Simulation summary

We ran r2SCAN on the barium lutetium sulfide Ba₃Lu₂S₆ [I4/mmm, tetragonal] and found that its reciprocal of the direction-averaged inverse hole effective mass is 0.703 m_0.

When the thallium niobium oxide TlNbO₄ [Pnc2, orthorhombic] is calculated with AK13, the reciprocal of the direction-averaged inverse hole effective mass is 2.085 m_0.